monoclinic zirconia (space group P21/c), substitutional Os impurity at the Zr site, M_tot = 2 μ_B at q = 0, M_tot = 1 μ_B at q = -1 by DD-r²SCAN (remark: the host also self-traps holes; such values missed their lab check) => PL band width W(0 K) for hole capture by the -1 state 0.52 eV
alpha-quartz silica, substitutional P impurity at the O site, M_tot = 2 μ_B at q = +1, M_tot = 1 μ_B at q = 0 by HSE06 (remark: the spin is unsure; such values missed their lab check) => full width at half maximum of the emission band at 0 K for electron capture at charge +1 0.63 eV, PL band width W(0 K) for hole capture by the 0 state 0.60 eV
beta-silicon nitride (space group P63/m), substitutional Re impurity at the Si site, spin-polarized, total moment 1 μB at charge state -4 and 2 μB at charge state -5, not the lowest-energy structure but a metastable one at charge state -4 by r2SCAN (remark: one charge is never the lowest (negative U); a lower electronic state was found; an unsure charge correction; such values missed their lab check) => PL band width W(0 K) for hole capture by the -5 state 0.47 eV
4H-silicon carbide (space group P63mc), C-on-Si antisite neighboring H in an interstitial position, at a hexagonal (h) Si lattice site, total spin moment 0 μB in the +1 charge state and 1 μB in the 0 charge state, a metastable rather than ground state in the +1 charge state by HSE06 (remark: such values missed their lab check) => full width at half maximum of the emission band at 0 K for electron capture at charge +1 0.40 eV, PL band width W(0 K) for hole capture by the 0 state 0.41 eV
monoclinic hafnium oxide, Li in an interstitial position, M_tot = 0 μ_B at q = +1, M_tot = 1 μ_B at q = 0 by DD-r²SCAN (remark: one charge is never the lowest (negative U); the host also self-traps holes; such values missed their lab check) => PL band width W(0 K) for hole capture by the 0 state 0.55 eV
α-Al2O3 (space group R-3c), interstitial Rh, net spin 2 μB at charge +1 and 1 μB at charge 0 by HISS (remark: such values missed their lab check) => full width at half maximum of the emission band at 0 K for electron capture at charge +1 0.54 eV, PL band width W(0 K) for hole capture by the 0 state 0.67 eV
beta-gallium oxide, substitutional W impurity at the Ga site, Ga site type: 6 × O at mean 2.00 Å, spin polarization 1 μB at q = +2 and 2 μB at q = +1 by r2SCAN (remark: the host also self-traps holes; such values missed their lab check) => PL band width W(0 K) for hole capture by the +1 state 0.53 eV
diamond cubic silicon, substitutional As neighboring the vacancy, M_tot = 0 μ_B at q = +1, M_tot = 1 μ_B at q = 0 by HISS (remark: such values missed their lab check) => full width at half maximum of the emission band at 0 K for electron capture at charge +1 0.13 eV
2H-aluminum nitride, N-on-Al antisite, spin-polarized, total moment 1 μB at charge state +3 and 0 μB at charge state +2, not the lowest-energy structure but a metastable one at charge state +2 by DD-r²SCAN (remark: such values missed their lab check) => full width at half maximum of the emission band at 0 K for electron capture at charge +3 0.59 eV
wurtzite GaN (space group P63mc), vacancy of Ga, net spin 3 μB at charge 0 and 2 μB at charge -1 by r2SCAN (remark: the spin is unsure; such values missed their lab check) => PL band width W(0 K) for hole capture by the -1 state 0.33 eV
bixbyite In2O3 (space group Ia-3), vacancy of O next to a vacancy of O, net spin 1 μB at charge +3 and 0 μB at charge +2, in a metastable form at charge +3 by HSE06 (remark: one charge is never the lowest (negative U); the pair isn't bound at some charges; the host also self-traps holes; such values missed their lab check) => PL band width W(0 K) for hole capture by the +2 state 0.38 eV
zinc-blende GaAs (space group F-43m), interstitial Ir, net spin 2 μB at charge +1 and 1 μB at charge 0, in a metastable form at charge +1 by HISS (remark: the spin is unsure; such values missed their lab check) => full width at half maximum of the emission band at 0 K for electron capture at charge +1 0.08 eV